1. InSiS3 (space group No. 12), 2D sheet, number of layers: 2: r²SCAN+D3(BJ) hole mass (harmonic mean over directions) 0.877 m_e
2. SrCuGe (space group No. 187), neutral copper-site vacancy (VCu), 24-site supercell: DFT (r2SCAN) density of states within about 0.4 eV of the Fermi level 0.548 states/eV per atom
3. Zr6CO2 (space group No. 162), (10-10) slab, d_slab = 14.6 Å: DFT (PBEsol) density of states within about 0.2 eV of the Fermi level 0.843 states/eV per atom
4. Lu2SiO5 (space group No. 14), niobium dopant on a lutetium site (NbLu) (site 2 of 2), site fraction 1/8: DFT (PBEsol) net spin moment of the cell 2 μB
5. MnRu5Al4 (space group No. 123), (110) slab, d_slab = 8.4 Å: DFT (r2SCAN) density of states within about 0.2 eV of the Fermi level 0.704 states/eV per atom, spin polarisation near the Fermi level -2.45 %, largest spin moment on one atom 3.554 μB
6. CaMg3C6 (space group No. 6): DFT (PBEsol) volume 13.5 Å³ per atom
7. hexagonal Ti3Sn: r²SCAN+SOC density of states within about 0.2 eV of the Fermi level 1.028 states/eV per atom
8. Cd3Zn3S4Se2 (space group C2), (100) surface, 12.1 Å film: DFT (r2SCAN) electron affinity 4.00 eV
9. cotunnite PbCl2 (space group Pnma), (100) surface, 7.7 Å film: DFT (r2SCAN) electron affinity 2.84 eV
10. TiWCu (space group No. 129), (100) slab, d_slab = 7.8 Å: DFT (r2SCAN) surface energy 2.94 J/m²
11. Co2Os2Ga (space group Cm): optPBE-vdW formation energy 0.08 eV per atom
12. Ni7Ge4 (space group P-6m2), neutral Ni vacancy (site 1 of 4), 33-atom cell: DFT (r2SCAN) density of states within about 0.4 eV of the Fermi level 0.525 states/eV per atom
13. Ag2Cu2In (space group No. 166), (10-11) slab, d_slab = 5.0 Å: hybrid DFT (HSE06) calculated band gap 0.00 eV
14. Ga4Al3N7 (space group No. 8), boron dopant on a gallium site (BGa) (site 4 of 4), site fraction 1/8: GW (G0W0 from r²SCAN) calculated widest gap near the Fermi level 4.490 eV, calculated gap between filled and empty levels 4.490 eV
15. tetragonal KNbO3, germanium dopant on a niobium site (GeNb), site fraction 1/8: optB88-vdW (remark: doubtful) net spin moment of the cell 0.115 μB, largest spin moment on one atom 0.021 μB
16. GaB7In4P8As4 (space group No. 42): PET-OMat-S (machine-learned potential) formation energy 0.02 eV per atom